hybrid DFT (HSE06) gives the (1 1 0) Au2Nb3 surface in I4/mmm (7.2 Å film) (remark: doubtful: it includes the strain energy of another functional's geometry) a surface energy of 1.89 J/m².
r2SCAN+D3(BJ)-ATM gives the (1 0 0) AcBrO surface in P4/nmm (8.5 Å film) a surface energy of 0.80 J/m².
DFT (r2SCAN) gives the (11-20) surface of ZrTi3C2S2 in P3m1 (8.1 Å film) a surface energy of 2.29 J/m².
MACE-MPA-0 (machine-learned potential) predicts that the (0001) Cs2I6Th surface in P-3m1 (20.5 Å film) has a surface energy of 0.03 J/m².
PET-OMat-S (machine-learned potential) predicts that the (0 1 0) AsCsZn surface in C2/m (8.3 Å film) has a surface energy of 0.29 J/m².
HSE12s predicts that the (1 0 0) Cu5Pd7 surface in C2/m (10.8 Å film) (remark: doubtful: it includes the strain energy of another functional's geometry) has a surface energy of 1.51 J/m².
When CaF2 (Fm-3m) is measured, the surface energy is 0.45 J/m² (298 K). r2SCAN+D4 gives the (3 1 1) CaF2 surface in Fm-3m (16.3 Å film) a surface energy of 1.18 J/m².
DFT (r2SCAN) gives the (1 0 0) CoFePd2 surface in I4/mmm (5.6 Å film) (remark: doubtful: it includes the strain energy of another functional's geometry) a surface energy of 1.96 J/m².
r2SCAN+rVV10 gives the (0 0 1) Co4Ni5 surface in I4/mmm (6.9 Å film) (remark: doubtful: it includes the strain energy of another functional's geometry) a surface energy of 2.85 J/m².
vdW-DF3-opt1 gives the (1 1 0) Cu2GaTi3 surface in P4/mmm (7.9 Å film) (remark: doubtful: it includes the strain energy of another functional's geometry) a surface energy of 1.95 J/m².
DFT (LDA) predicts that the (1 1 1) In2NSc6 surface in Fm-3m (10.3 Å film) (remark: doubtful: it includes the strain energy of another functional's geometry) has a surface energy of 1.46 J/m².
r2SCAN+rVV10+SOC predicts that the (010) surface of GaAl2N3 in Cc (4.7 Å film) (remark: doubtful: it includes the strain energy of another functional's geometry) has a surface energy of 2.57 J/m².
hybrid DFT (HSE06) predicts that the (0 0 1) AuNb4 surface in C2/m (5.4 Å film) (remark: doubtful: it includes the strain energy of another functional's geometry) has a surface energy of 2.12 J/m².
vdW-DF-cx gives the (010) surface of SrHN in Pnma (3.9 Å film) (remark: doubtful: it includes the strain energy of another functional's geometry) a surface energy of 0.71 J/m².
PET-OMat-S (machine-learned potential) gives the (11-20) CGeNbZr surface in P-3m1 (8.1 Å film) a surface energy of 2.04 J/m².
DFT (PBEsol) gives the (1 1 0) CrO4Pd surface in I41md (8.9 Å film) a surface energy of 0.56 J/m².